Crystal, Space group, System, Theory, Result
Ag1 Li1 Mg1 Te2, "C2/m, monoclinic", -, PET-OMat-S (machine-learned potential), E_f -0.4 eV/atom
ordered Mg₀.₅Zn₀.₅O, "P-6m2, hexagonal", "-2.25% biaxial strain in the (10-10) plane, other dimensions held", r²SCAN+D3(BJ), electron effective mass m* 0.29 m_0